PBEsol+SOC predicts that Au<sub>6</sub>Al in R-3 (external pressure of 10 GPa) has a density of states within about 0.2 eV of the Fermi level of 0.312 states/eV per atom. MACE-MPA-0 (machine-learned potential) predicts that Ni<sub>5</sub>PbGe in P4/mmm (with the lattice vectors of Pt<sub>5</sub>PbGe) has a bulk modulus of 32 GPa.